compound & case & functional & remark & E(parent bulk) − E(monoclinic P21/c bulk) [meV per cation] \\
\hline
Pca2_1 HfO2 (111) slab in vacuum (5 cation layers) & polar axis along c, 6 H2O adsorbed on each surface per 45 Å² cell & r²SCAN on r²SCAN+rVV10 geometries & not checked against measurements & 61.7 \\
nonpolar o-phase (Pbcn) ZrO2 (010) film with 2 layers of metal ions and vacuum on both sides & Miller indices referred to a 5.0 × 5.6 × 5.2 Å cell, clean surface & r²SCAN+rVV10 & not checked against measurements & 142.5 \\